RbNaCdS2 (I-4m2, no. 119)
functional: TASK
reciprocal of the direction-averaged inverse hole effective mass: 1.316 m_e

H2AlBr5 (P1, no. 1)
functional: MGGAC
remark: doubtful
reciprocal of the direction-averaged inverse hole effective mass: 4.170 m_e

Cs2ThCl5I (I4mm)
functional: DFT-r2SCAN
reciprocal of the direction-averaged inverse hole effective mass: 1.271 m_e
largest normal-mode wavenumber at the simulation cell's Brillouin-zone center: 291.8 cm-1

Sn4Se7S (R3m, no. 160)
functional: r²SCAN+rVV10
remark: doubtful
reciprocal of the direction-averaged inverse hole effective mass: 0.758 m_e